When orthorhombic Ag2SiO3 (space group Cmc2_1) is calculated with TASK, the calculated E_g^dir − E_g (TASK) is 0.18 eV.